rev-vdW-DF2 gives CH₂C(O)CHN(CH₂)CH₂O* → CH₂N(CH₂)CHC(CH₂)O* + O* on Cu(111) a length of the breaking C-O bond in the transition state of 2.11 Å, a modulus of the imaginary harmonic frequency of the transition structure on a rigid slab of 176 1/cm, a net Bader charge on the adsorbate in the activated complex of -1.43 e and a ΔZPE‡ (forward) of -0.04 eV.